Simulation summary

low-cristobalite SiO₂(101) (single-silanol coverage: 4.9 nm⁻²), band of the O-H stretch of OH bonded to Hf (the 2nd highest in wavenumber of 3 such; one mode per cell) at the reacting site before the step Hf-O-H* + InMe3 → Hf-O-InMe2* + CH4 (earlier: HfCl4 binds at O-H and loses Cl as HCl, then H2O replaces the grafted group's Cl with OH, releasing HCl (three times)), computational cell 1.6 nm² in area by DFT-PBEsol (remark: not checked against measurements) → infrared intensity (per cell, field normal to the surface) 0.8 km/mol
β-Si3N4(10-10) with 4.5 NH2 and 4.5 NH per nm², band of the bend of NH bonded to two Si (2 modes per cell) at the reacting site before the step N-H* + Hf(NMe2)4 → N-Hf(NMe2)3* + HNMe2, 1.3 nm² cell by DFT-PBEsol (remark: not checked against measurements) → infrared intensity (per cell, field normal to the surface) 0.6 km/mol
InGaZnO₄ (amorphous, surface OH: 6.9 nm⁻²), band of the bend of OH bonded to Ga and In (the higher in wavenumber of 2 such; one mode per cell) at the reacting site before the step O-MoO2Cl* + H2O → O-MoO2(OH)* + HCl (earlier: MoO2Cl2 binds at O-H and loses Cl as HCl), computational cell 1.2 nm² in area by DFT-PBEsol (remark: not checked against measurements; one small patch, and a learned potential made the glass; rough, from few k-points) → infrared intensity (per cell, summed over both in-plane directions) 110 km/mol
pristine m-HfO₂(-111) surface, band of the symmetric C-H stretch of CH3 bonded to Si (the lower in wavenumber of 2 such; one mode per cell) at the reacting site after the step SiMe2(NMe2)2 → SiMe2(NMe2)* + NMe2*, computational cell 1.3 nm² in area by DFT-PBEsol (remark: not checked against measurements; the product may have lower forms; rough, from few k-points) → infrared intensity (per cell, summed over both in-plane directions) 370 km/mol
adsorbate-free Mo(110), band of the up-and-down vibration of H bonded to three Mo (mixed with the in-plane vibration of H bonded to three Mo; one mode per cell) at the reacting site after the step aniline → NHPh* + H* (aniline dissociates at a bond to H), computational cell 1.1 nm² in area by rev-vdW-DF2 (remark: not checked against measurements; the product may have lower forms) → infrared intensity (per cell, field normal to the surface) 0.5 km/mol
adsorbate-free Ru(0001), band of the up-and-down vibration of H bonded to three Ru (mixed with the in-plane vibration of H bonded to three Ru; 3 modes per cell) at the reacting site after the step SiH3* → SiH2* + H* (earlier: SiH4 dissociates at its bond to H), computational cell 1.0 nm² in area by rev-vdW-DF2 (remark: not checked against measurements; other bonds also changed, which the equation doesn't show; the product may have lower forms) → infrared intensity (per cell, field normal to the surface) 0.0 km/mol
Si(100)-(2×1) with 0.5 ML OH and 0.5 ML H (one of each on every dimer, OH all on one side of the row), band of the symmetric Si-C stretch of CH3 bonded to Si (mixed with the symmetric Si-O stretch of O bonded to two Si; one mode per cell) at the reacting site after the step O-H* + SiMe3(NMe2) → O-SiMe3* + HNMe2, computational cell 1.2 nm² in area by rev-vdW-DF2 (remark: not checked against measurements; the product may have lower forms) → infrared intensity (per cell, field normal to the surface) 1.3 km/mol
adsorbate-free Cu(111), band of the bend of CH bonded to two C and Ru (mixed with the C-C stretch of CH bonded to two C and Ru; the 4th highest in wavenumber of 6 such; 2 modes per cell) at the reacting site after the step RuCp2 → Ru(C5H5)* + C5H5*, computational cell 0.9 nm² in area by r²SCAN+rVV10 (remark: not checked against measurements; the product may have lower forms) → infrared intensity (per cell, field normal to the surface) 0.9 km/mol
Ge(100)-(2×1), with one OH and one H on each dimer, and every OH on the same side of the row, band of the antisymmetric Hf-N stretch of N bonded to two C and Hf (mixed with the rock of CH3 bonded to N; symmetric N-C stretch of CH3 bonded to N; one mode per cell) at the reacting site after the step O-H* + Hf(NMe2)4 → O-Hf(NMe2)3* + HNMe2, 1.3 nm² cell by r²SCAN+rVV10 (remark: not checked against measurements; the product may have lower forms) → infrared intensity (per cell, field normal to the surface) 0.0 km/mol
Si₀.₅Ge₀.₅(100)-(2×1):H (one H bonded to each dimer atom), band of the antisymmetric C-H stretch of CH3 bonded to N (mixed with the antisymmetric C-H stretch of CH3 bonded to C; the higher in wavenumber of 2 such; one mode per cell) at the reacting site after the step Si-H* + Hf(NEtMe)4 → Si-Hf(NEtMe)3* + HNEtMe, computational cell 1.2 nm² in area by r²SCAN+rVV10 (remark: not checked against measurements; one random arrangement of the alloy; the product may have lower forms) → infrared intensity (per cell, field normal to the surface) 0.7 km/mol